Simulation summary

crystal	case	theory	shortest O-Al bond length between adsorbate and surface [Å]
H2O2 adsorbed on the bare (111) facet of Al	coverage 0.91 per nm², reacted: split into OH2 (on Al) and O (on Al), 1 O-O and 1 O-H bonds opened and 1 O-H bond formed	r2SCAN+rVV10	1.83